Au2PtZn4 (space group R-3m); PET-MAD-S 1.6 (machine-learned potential); lowest zone-centre optic mode frequency (negative when imaginary): 37.39 cm⁻¹